First-principles data

According to DFT-HSE06, KBeSb [P63/mmc] (remark: without LO-TO splitting) has a highest-frequency Γ mode without LO–TO splitting of 510 cm^-1.
According to DFT-PBEsol, CsLiTe [P4/nmm] has a calculated density of 4.354 g cm⁻³, an average nearest-neighbor distance of 3.165 Å, a lattice parameter a of 4.991 Å, a c lattice constant of 8.188 Å and an average of the 9 shortest interatomic distances from the Cs site of 3.776 Å.